Simulation summary

HfTi2SiC4 (P3m1) by DFT-PBEsol -> harmonic mean of the directional hole effective masses 1.040 m0, polycrystalline shear modulus in the Voigt-Reuss-Hill approximation 56.31 GPa, aggregate Young's modulus Y (VRH) 152.3 GPa, single-crystal elastic constant C11 273.0 GPa, single-crystal elastic constant C12 134.1 GPa
AsSeI (P3m1, trigonal) by r2SCAN+D3(BJ) -> harmonic mean of the directional hole effective masses 0.567 m0
ordered CdSiP0.5Sb1.5 (C2, monoclinic) by r2SCAN+SOC -> harmonic mean of the directional hole effective masses 0.118 m0
Li3TaS3Te (R3m) by DFT-r2SCAN -> harmonic mean of the directional hole effective masses 1.855 m0
NaCaAsO4 (I-4) by DFT-PBEsol (remark: doubtful: two programs disagree under PBEsol) -> harmonic mean of the directional hole effective masses 6.639 m0
SrMgBr2 (R-3m, rhombohedral) by r2SCAN+D3(BJ) -> harmonic mean of the directional hole effective masses 0.417 m0
CdSiF6 (R-3) by DFT-r2SCAN (remark: doubtful) -> harmonic mean of the directional hole effective masses 2.662 m0
BeSiSb2 (I-42d, tetragonal) by HISS+SOC -> harmonic mean of the directional hole effective masses 0.174 m0
AgBiSTe (R3m, rhombohedral) by DFT-PBEsol (remark: doubtful: the gap is so narrow that the bands may be inverted) -> harmonic mean of the directional hole effective masses 0.219 m0
Pb3Zn2SeSTe3 (Cm) by rev-vdW-DF2 -> harmonic mean of the directional hole effective masses 0.582 m0, energy of mixing ΔE_mix (reference states: Pb3Zn2S2Te3 and Pb3Zn2Se2Te3, both in space group Cm) -3.452 meV/atom
ordered MgTe0.75S0.25 (P-43m, cubic) by DFT-PBEsol (remark: doubtful) -> harmonic mean of the directional hole effective masses 0.610 m0
ordered Cs0.5K0.5HCl2 (I422, tetragonal) by OFR2 (remark: doubtful) -> harmonic mean of the directional hole effective masses 1.344 m0